Computed values

- Nb₂AsP₃ (Cm), uniaxially strained by -2.25% along [001]: PBEsol average volume per atom 16.0 Å³/atom